First-principles data

a-InGaZnO4 (cooling rate 3 K/ps), O atom (bonded to 1 In and 3 Zn at 1.94 to 2.23 Å), undefected host, quenched structure no. 8 by r²SCAN (remark: such values missed their lab check; a learned potential made the glass) => nuclear quadrupole coupling constant C_Q of ¹⁷O -2.35 MHz, electric-field-gradient (EFG) asymmetry η 0.33